Calculated properties

Cs2AgScI6 (I4/m) was studied in r²SCAN, where its volume equals 42 Å³/atom.
Within r²SCAN, YPd6Sn (Fm-3m) is found to have a volume of 17 Å³/atom.
Within r²SCAN, Y9Hf2N13 (P4/mmm) is found to have a volume of 14 Å³/atom.
Na5Ca7Co4N12 (C2) was studied in r²SCAN, where its volume equals 15 Å³/atom.